Calculated properties

Formula, Space group, System, Method, Remark, Result
amorphous In-Ga-Zn-O (In:Ga:Zn = 2:1:1), -, "In atom (bonded to 6 O; 3.54 Å from the defect) at interstitial H (charge -1; as H on metal; nearest metals In at 1.9 Å, In at 2.0 Å, Ga at 3.2 Å, Ga at 3.3 Å and In at 3.3 Å)", r2SCAN meta-GGA, "such values missed their lab check, which had only other elements; a learned potential made the glass; usually not the lowest form at this charge", ¹¹⁵In NMR quadrupolar coupling parameter C_Q 117 MHz; asymmetry parameter η of the electric field gradient tensor 0.12
α-cristobalite SiO2(101) surface with 4.9 single silanol groups per nm², -, "Cl atom (in ClH2Si; bonded to Si; accepting an H bond from O) of the adsorbed product of the step O-SiMe3* + SiH2Cl2 → O-SiH2Cl* + SiMe3Cl (earlier: SiMe3(NMe2) binds at O-H and loses NMe2 as HNMe2), surface coverage 0.61 nm⁻²", r²SCAN+rVV10, the product may have lower forms, d(Cl–Si) 2.06 Å; H···A distance as acceptor A in O–H···A 2.53 Å; height above the topmost non-hydrogen atom of the adsorbate-free surface 1.6 Å
Si(100)-(2×1):Cl with one Cl per dimer atom, -, "reaction Cl* + Si2H6 → H* + SiH2(SiH3)Cl, 1.18 nm² of surface per supercell", r²SCAN+rVV10, this method missed its lab check on barriers, ETS relative to the separated reactants 1.35 eV
"distorted, bare (100) slab of cubic TaN", -, "C atom (in C4F2; bonded to F and 2 C) of reacted hexafluorobutadiene (split into C4F2 (on N and Ta) and 4 × F (on Ta)), surface coverage 0.65 nm⁻²", RPBE ΔSCF on r²SCAN+rVV10 geometries, "not checked against measurements; the thin slab distorts; the surface is metastable, as it has a lower form; the slab is probably too thin, so it may be 0.4 eV off; other products may be lower", "core-level C 1s binding-energy shift (relative to C bonded to 2 C and F in gaseous C4F6, after adding the adsorbate-free surface's work function) -4.68 eV"
"dissociative electron ionisation of isolated Mn(OH)2 (products: Mn(OH), OH⁺, 2 e⁻)", -, -, B2GP-PLYP-D3(BJ)//ωB97X-D3(BJ), not checked against measurements, thermodynamic threshold energy at 0 K 17.29 eV
adsorbed CH3CH(CH3)CHC(CH3)CH3 on Ru(0001), -, -, rev-vdW-DF2, this method missed its lab check on binding energies, "harmonic-oscillator adsorption free energy at 10 Pa, 200 °C 0.05 eV; harmonic-oscillator adsorption free energy at 10 Pa, 300 °C 0.35 eV; harmonic-oscillator adsorption free energy at 10 Pa, 400 °C 0.65 eV"
trigonal YOF, -, boron on the oxygen site (B(O)), r²SCAN with HSE06 band edges, -, zero-phonon energy for hole capture at a centre of charge +1 4.08 eV; Franck–Condon shift for hole capture at charge +1 1.33 eV; average vibrational quantum for hole capture by a center of charge +1 80 meV; classical barrier ΔEb for non-radiative hole capture in the +1 charge state 1.41 eV; emission linewidth at 300 K for hole capture by the +1 charge state 0.80 eV
amorphous In-Ga-Zn oxide (In:Ga:Zn = 1:1:2), -, "O atom (bonded to 4 Zn; 3.09 Å from the defect) at an O vacancy holding one H (charge +1; as H on metal; the missing O was bonded to 2 In and 2 Zn; nearest metals In at 1.9 Å, Zn at 2.5 Å, In at 2.6 Å, Zn at 3.0 Å and Zn at 3.4 Å)", r2SCAN meta-GGA, "such values missed their lab check; a learned potential made the glass; the sign means little, as η is near 1", C_Q (e²qQ/h) of ¹⁷O -2.38 MHz; asymmetry parameter η of the electric field gradient tensor 0.92
Si2I6(cr), -, molecular solid crystallizing in Pnma with 4 formula units in the primitive cell, PBE0-D4//rev-vdW-DF2, the same calculation in rev-vdW-DF2 missed its lab check on differences between like compounds, E_sub (no ZPE or thermal corrections) 133.5 kJ mol⁻¹; molar enthalpy of sublimation at T = 298 K 128.6 kJ mol⁻¹; D4 contribution to ΔE_sub (static) 141.6 kJ mol⁻¹
anatase TiO2 with 2 Dy for Ti and 1 O vacancy in 16 formula units, -, "lowest arrangement found, stress-free, space group P1, the ideal anatase cell's axes a ≤ b", PBEsol on r²SCAN+rVV10 geometries, this method missed its lab check; the anatase cell is probably only metastable, optical dielectric constant along the a axis 6.15; clamped-ion permittivity along the b axis 5.87; optical dielectric constant along the c axis 5.60
formation of SiI* and Me-amd* from SiIN(C(CH3)(NCH3))(CH3)* on the Si-terminated (011) facet of RhSi in the MnP structure (indexed with b < a < c), -, "Me-amd: N,N'-dimethylacetamidinate", rev-vdW-DF2, -, "length of the breaking N-Si bond in the transition state 2.59 Å; rigid-slab imaginary frequency at the first-order saddle point, given as a positive number 45 1/cm; q_Bader(ads) at the TS -0.39 e; ZPE correction to Ea,fwd -0.05 eV"
"tetragonal (P42/nmc) phase of ZrO2 doped with Y on 6.25% of cation sites, with 1.56% of the O sites vacant for charge compensation", -, "epitaxially strained to the (111) plane of the polar phase at +2% biaxial strain, in its own lowest-energy orientation, single Zr30Y2O63 SQS", DFT (PBEsol), "not checked against measurements; the tetragonal cell is distorted, and is tetragonal only on average", calculated Eg (counting any defect levels) 4.0 eV
isolated system of one neutral antimony atom and one neutral lead atom, -, "zero of energy at infinitely separated atoms, lowest electronic state obtained", scalar-relativistic r²SCAN, not checked against measurements, pair potential V(r) at r = 0.4 Å 8992.9 eV; pair potential V(r) at r = 0.45 Å 6317.2 eV; pair potential V(r) at r = 0.5 Å 4596.8 eV; pair potential V(r) at r = 0.6 Å 2595.2 eV; pair potential V(r) at r = 0.7 Å 1511.6 eV; pair potential V(r) at r = 0.8 Å 916.1 eV
bond scission in SiH2F2* yielding SiH2F* + F* on hexagonal MoSi2(10-11) terminated by Si atoms, -, -, RPBE//rev-vdW-DF2, not checked against measurements; the surface itself rearranges; a pose with a barely broken bond is lower, ΔE_rxn (species adsorbed separately) 0.09 eV
Al(CH3)Br adsorbed on the Al-terminated Al3Ta(110) surface, -, -, rev-vdW-DF2, -, closest Al(ads)–Ta(surf) contact 2.69 Å; nearest-neighbour distance from adsorbate Al to surface Al 2.86 Å; closest Br(ads)–Al(surf) contact 2.58 Å; intramolecular Al–Br bond length of the adsorbed species 2.53 Å; intramolecular Al–C bond length of the adsorbed species 1.97 Å; intramolecular C–H bond length of the adsorbed species 1.10 Å
clean (100) surface of TiN, -, "bis(ethylcyclopentadienyl)ruthenium adsorbed on a full inhibitor layer of trichloro(propyl)silane (bound by Si(nPr)Cl3 → SiC3H7Cl2* + Cl*; 1.7 per nm²), less one molecule per cell,, 1.78 nm² of surface per supercell", r²SCAN+rVV10, not checked against measurements, energy change on adsorption of the intact molecule (negative if bound) -1.65 eV
intermediate in the aqueous cleavage of the Si-Si bond of Si(OH)3-SiH3 (a cluster model of silicon) by two HF, -, "3 further explicit waters, etchant at 1 mol/L, its parts already together, associative path; at this point: adduct", ωB97M-V/SMD//B3LYP-D4, -, Wiberg index of the scissile Si–Si bond to the leaving group 0.89; intrinsic atomic orbital partial charge on the central silicon atom 1.56 e; leaving-silicon IAO charge 0.28 e; Wiberg bond index of the newly formed Si–F bond 0.48
gas-phase reaction of Ru(CH2CHCHCH2)(CO)2 with SiH2Cl2 giving the oxidative-addition product Ru(CH2CHCHCH2)(SiH2Cl)Cl(CO)2, -, -, r²SCAN-D4//ωB97X-D3(BJ), the same calculation in ωB97M-V missed its lab check on activation energies, H(TS) − H(separated reactants) at 298 K on the singlet (S = 0) surface -10.8 kJ mol⁻¹
Nb(110) with 0.8 F/nm² on the terrace, -, "etch step *NbF + *F → NbF2(g) (the Nb is an adatom, and takes F from the terrace), periodic surface cell, 1.23 nm² in area", r²SCAN+rVV10, not checked against measurements; the open-shell product is less sure, overall reaction energy to the desorbed products 4.27 eV; energy change on desorption of the gaseous product 4.60 eV
3C-SiC, "F-43m, No. 216", "zinc on the carbon site (Zn(C)), under the most favourable growth conditions for the dopant, Δμ_Zn = 0 eV and Δμ_C = -0.59 eV relative to the elemental phases", r²SCAN with HSE06 band edges, not converged with the cell's size; an unsure finite-size correction; not checked against measurements, formation energy E_f of the defect with charge +4 for a Fermi level at the top of the valence band 2.86 eV; formation energy E_f of the defect with charge +3 for a Fermi level at the top of the valence band 3.27 eV
"4H-SiC:As (P63mc, [As] = 3.0×10²¹ cm⁻³, 6.25% of Si sites)", -, "neutral impurity under periodic boundary conditions, cubic-like (k) site surrounded by 4 C, site-symmetry group 3m, cell held at the undoped r2SCAN lattice, without spin-orbit coupling", HSE06 on r²SCAN geometries, "not checked against measurements; another form is close in energy, and other methods may prefer it", n/ND 1
gaseous IrMeF, -, name: fluoro(methyl)iridium, PBE0-D3(BJ)//ωB97X-D3(BJ), a ground state's spin is unsure, electronic energy difference E(quartet) − E(doublet) 0.16 eV
O vacancy in amorphous In–Ga–Zn–O with a cation ratio In:Ga:Zn of 1:1:4, -, site average, r2SCAN meta-GGA, a learned potential made the glass; not checked against measurements, "smallest single-jump barrier for the vacancy to move, charge +2 0.59 eV"
amorphous InZnO_x (In/Zn = 1/1), -, "In atom (neighbours O at 2.14, 2.17, 2.25, 2.32 and 2.41 Å; H at 1.81 Å; nearest metal Zn at 3.06 Å; 1.81 Å from the defect) at an O vacancy holding two H (charge 0; as two H on metals; the missing O was bonded to 4 In; nearest metals In at 2.1 Å, In at 2.2 Å, In at 2.2 Å, In at 2.3 Å and Zn at 3.5 Å)", r2SCAN meta-GGA, "such values missed their lab check, which had only other elements; a learned potential made the glass", ¹¹⁵In NMR quadrupolar coupling parameter C_Q -305 MHz; asymmetry parameter η of the electric field gradient tensor 0.46
bare Cu(111), -, "surface Cu atom (bonded to 9 Cu, and to 2 O and Ru of the adsorbate; 0.2 Å below the adsorbate-free surface's top heavy atom) beside the adsorbed product of the step RuO4 → RuO3* + O*, coverage 1.14 per nm²", PBEsol ΔSCF on r²SCAN+rVV10 geometries, "its lab check passed, but had no case like this; the product may have lower forms", "Cu 2p3/2 BE (vs. EF, one-point calibration to experiment) 932.69 eV; binding energy offset of the copper 2p3/2 photoemission peak from the substrate's own peak -0.12 eV"
dissociation of adsorbed CHCC into adsorbed CH and C2 on Si-terminated CoSi2(111) with 8.1 preadsorbed O atoms per nm², -, slab area 1.12 × 10⁻¹⁴ cm² per cell, rev-vdW-DF2, "this method missed its lab check on clean surfaces' barriers; the surface itself rearranges; the layer rearranges into a lower form than its reference; an adsorbed state may be short-lived; the layer has a lower arrangement that the search missed; the barrier may be too high, as the path starts above the reactants' lowest state; counts from the reactant's rearranged layer; the top may be too high, as its layer is in a higher form than the reactant's; the search may have missed a lower arrangement of the layer; may include a further rebuilding of the surface", energy barrier for the surface reaction from the adsorbed initial state 1.96 eV; reverse reaction barrier with respect to separately adsorbed products 0.61 eV
an isolated pair of neutral B and Zn atoms, -, "lowest electronic state found, relative to the separate atoms", scalar-relativistic Hartree-Fock, not checked against measurements, pair potential V(r) at r = 0.1 Å 10547.1 eV; pair potential V(r) at r = 0.125 Å 7329.6 eV; pair potential V(r) at r = 0.15 Å 5314.2 eV; pair potential V(r) at r = 0.2 Å 3017.6 eV; pair potential V(r) at r = 0.25 Å 1855.4 eV; pair potential V(r) at r = 0.3 Å 1221.8 eV
[Zn(H2P2O7)(H2O)4] in water, -, "octahedral, singlet, ligand bound by 2 phosphoryl O, protonated at phosphoryl O ×2; ligand, in any protonation state: pyrophosphate", B3LYP-D4/C-PCM with 12 explicit outer waters, -, avg. d(Zn–O_phosphoryl) 2.090 Å; average Zn–OH₂ bond length 2.154 Å; number of H-bonds donated to outer-shell waters 7; number of H-bonds accepted from outer-shell waters 7
"P21/c ZrO2 with 3.12% of the cations replaced by Mg, charge-balanced by O vacancies at 1.56% site concentration", -, "epitaxially strained to the (001) plane of the polar phase at +3% biaxial strain, in its own lowest-energy orientation, single Zr31MgO63 SQS", HSE06 on r²SCAN+rVV10 geometries, not checked against measurements, "energy difference from the polar Pca2_1 film, E − E_film(Pca2_1) -122.3 meV per formula unit"
gas-phase reaction SbCl2(NEt2) → SbCl2 + NEt2, -, -, ωB97M(2)//PBE0-D3(BJ), not checked against measurements, BDE at 298 K 242.5 kJ mol⁻¹
amorphous Si3N4 with NH2 and NH (rearranged configuration), -, "recoil ejection of H from the surface, outward normal impulse on an outermost hydrogen atom bound to 1 surface nitrogen atom, 1.16 nm² simulation cell at 0 K", RPBE on r²SCAN geometries, not checked against measurements; a learned potential made the glass, energy required to fully detach neutral H without re-optimisation of any atomic positions 5.04 eV
Σ11 (441)/(-2-25)[1-10] asymmetric tilt grain boundary in fcc Ag, -, -, r2SCAN meta-GGA, this method missed its lab check; a lower structure may exist; may depend on the cell's size, GB energy 0.423 J m⁻²; interfacial excess volume per unit area 0.21 Å